Within PBEsol, YScAl₂N₄ in No. 47 (remark: doubtful: it includes the strain energy of another functional's geometry) is found to have an energy of mixing from YSc3N4 and YAl3N4 in the Pmmm structure of 141.7 meV/atom.
YSc₂AlN₄ in No. 25 was studied in PET-OMat-S (machine-learned potential) (remark: doubtful: the cell and its end members may not have kept one structure), where its energy of mixing from YSc3N4 and YAl3N4 in the Pmmm structure equals 64.74 meV/atom.